Calculated properties

AgSbTeS (space group Pnma) was studied in r2SCAN+rVV10, harmonic, where its lowest optical phonon at Γ (negative if imaginary) by r2SCAN equals 5 cm⁻¹, its highest phonon at Γ without the LO shift by r2SCAN equals 322 cm⁻¹, its lowest phonon among the waves that double the cell (negative if imaginary) by r2SCAN equals 5 cm⁻¹, its most imaginary phonon (negative, or 0 if there is none) by r2SCAN equals 0 cm⁻¹, its top of the phonon spectrum by r2SCAN equals 337 cm⁻¹ and its mean phonon frequency by r2SCAN equals 124 cm⁻¹.
Ti₂MnO₆ (space group P4₂/mnm) was studied in harmonic phonons (r2SCAN, with PBEsol+U's Born charges), where its lowest optical phonon at Γ (negative if imaginary) by r2SCAN equals 46 cm⁻¹, its highest phonon at Γ without the LO shift by r2SCAN equals 806 cm⁻¹, its lowest phonon among the waves that double the cell (negative if imaginary) by r2SCAN equals 36 cm⁻¹, its most imaginary phonon (negative, or 0 if there is none) by r2SCAN equals 0 cm⁻¹, its top of the phonon spectrum by r2SCAN equals 806 cm⁻¹ and its mean phonon frequency by r2SCAN equals 396 cm⁻¹.
ordered Mg₀.₂₅Zn₀.₇₅O (space group I4/mmm) was studied in r2SCAN, harmonic, where its lowest optical phonon at Γ (negative if imaginary) by r2SCAN equals 153 cm⁻¹, its highest phonon at Γ without the LO shift by r2SCAN equals 492 cm⁻¹, its lowest phonon among the waves that double the cell (negative if imaginary) by r2SCAN equals 115 cm⁻¹, its most imaginary phonon (negative, or 0 if there is none) by r2SCAN equals 0 cm⁻¹, its top of the phonon spectrum by r2SCAN equals 597 cm⁻¹ and its mean phonon frequency by r2SCAN equals 301 cm⁻¹.
Within r2SCAN, harmonic, Pd₃Te₂ (space group Cmcm) is found to have a lowest optical phonon at Γ (negative if imaginary) by r2SCAN of 41 cm⁻¹, a highest phonon at Γ without the LO shift by r2SCAN of 177 cm⁻¹, a lowest phonon among the waves that double the cell (negative if imaginary) by r2SCAN of 30 cm⁻¹, a most imaginary phonon (negative, or 0 if there is none) by r2SCAN of 0 cm⁻¹, a top of the phonon spectrum by r2SCAN of 178 cm⁻¹ and a mean phonon frequency by r2SCAN of 103 cm⁻¹.
Zr₃N₄ (space group C2/m) was studied in r2SCAN, harmonic, where its lowest optical phonon at Γ (negative if imaginary) by r2SCAN equals 108 cm⁻¹, its highest phonon at Γ without the LO shift by r2SCAN equals 737 cm⁻¹, its lowest phonon among the waves that double the cell (negative if imaginary) by r2SCAN equals 67 cm⁻¹, its most imaginary phonon (negative, or 0 if there is none) by r2SCAN equals 0 cm⁻¹, its top of the phonon spectrum by r2SCAN equals 763 cm⁻¹ and its mean phonon frequency by r2SCAN equals 371 cm⁻¹.
Within r2SCAN, harmonic, hexagonal Pd₂Ge (space group P6̄2m) is found to have a lowest optical phonon at Γ (negative if imaginary) by r2SCAN of 54 cm⁻¹, a highest phonon at Γ without the LO shift by r2SCAN of 236 cm⁻¹, a lowest phonon among the waves that double the cell (negative if imaginary) by r2SCAN of 33 cm⁻¹, a most imaginary phonon (negative, or 0 if there is none) by r2SCAN of 0 cm⁻¹, a top of the phonon spectrum by r2SCAN of 267 cm⁻¹ and a mean phonon frequency by r2SCAN of 139 cm⁻¹.
GaLa₂P (space group Cmcm) was studied in r2SCAN, harmonic, where its lowest optical phonon at Γ (negative if imaginary) by r2SCAN equals 44 cm⁻¹, its highest phonon at Γ without the LO shift by r2SCAN equals 253 cm⁻¹, its lowest phonon among the waves that double the cell (negative if imaginary) by r2SCAN equals 26 cm⁻¹, its most imaginary phonon (negative, or 0 if there is none) by r2SCAN equals 0 cm⁻¹, its top of the phonon spectrum by r2SCAN equals 260 cm⁻¹ and its mean phonon frequency by r2SCAN equals 134 cm⁻¹.
S (space group C2) was studied in r2SCAN+rVV10, harmonic, where its lowest optical phonon at Γ (negative if imaginary) by r2SCAN equals 62 cm⁻¹, its highest phonon at Γ without the LO shift by r2SCAN equals 475 cm⁻¹, its lowest phonon among the waves that double the cell (negative if imaginary) by r2SCAN equals -29 cm⁻¹, its most imaginary phonon (negative, or 0 if there is none) by r2SCAN equals -29 cm⁻¹ and its top of the phonon spectrum by r2SCAN equals 480 cm⁻¹. Experiment gives S (orthorhombic (rhombic), Fddd) a highest zone-centre phonon of 473 cm⁻¹ (polycrystal, 300 K, Raman-active Ag internal mode, Raman scattering).
Within r2SCAN, harmonic, KCN (space group C2/m) is found to have a lowest optical phonon at Γ (negative if imaginary) by r2SCAN of -100 cm⁻¹, a highest phonon at Γ without the LO shift by r2SCAN of 2267 cm⁻¹, a lowest phonon among the waves that double the cell (negative if imaginary) by r2SCAN of -100 cm⁻¹, a most imaginary phonon (negative, or 0 if there is none) by r2SCAN of -100 cm⁻¹ and a top of the phonon spectrum by r2SCAN of 2319 cm⁻¹.
Within r2SCAN, harmonic, LiMgH3 (space group R-3) is found to have a lowest optical phonon at Γ (negative if imaginary) by r2SCAN of 186 cm⁻¹, a highest phonon at Γ without the LO shift by r2SCAN of 1283 cm⁻¹, a lowest phonon among the waves that double the cell (negative if imaginary) by r2SCAN of 121 cm⁻¹, a most imaginary phonon (negative, or 0 if there is none) by r2SCAN of 0 cm⁻¹, a top of the phonon spectrum by r2SCAN of 1297 cm⁻¹ and a mean phonon frequency by r2SCAN of 689 cm⁻¹.
Within r2SCAN+rVV10, harmonic, Mg₂P₂O₆·10H₂O (space group Cm) is found to have a lowest optical phonon at Γ (negative if imaginary) by r2SCAN of 73 cm⁻¹, a highest phonon at Γ without the LO shift by r2SCAN of 3670 cm⁻¹, a lowest phonon among the waves that double the cell (negative if imaginary) by r2SCAN of 35 cm⁻¹, a most imaginary phonon (negative, or 0 if there is none) by r2SCAN of 0 cm⁻¹, a top of the phonon spectrum by r2SCAN of 3685 cm⁻¹ and a mean phonon frequency by r2SCAN of 1055 cm⁻¹.
Within r2SCAN, harmonic, NaBaAlWO6 (space group P4/nmm) is found to have a lowest optical phonon at Γ (negative if imaginary) by r2SCAN of 103 cm⁻¹, a highest phonon at Γ without the LO shift by r2SCAN of 904 cm⁻¹, a lowest phonon among the waves that double the cell (negative if imaginary) by r2SCAN of 62 cm⁻¹, a most imaginary phonon (negative, or 0 if there is none) by r2SCAN of 0 cm⁻¹, a top of the phonon spectrum by r2SCAN of 947 cm⁻¹ and a mean phonon frequency by r2SCAN of 354 cm⁻¹.